Computed values

According to HSE06 hybrid DFT, AgCrMo2O8 (P-3m1) has a high-frequency dielectric constant of 3.85, an index of refraction (n) of 1.96, an optical anisotropy Δn of 0.145, a sub-gap reflectivity R of 0.106 and an electronic polarizability volume of 20.4 Å³ per formula unit.

According to r2SCAN meta-GGA, PbTi2O5 (Pmmn) has a shortest Ti–O distance of 1.70 Å and a shortest Pb–O distance of 2.57 Å.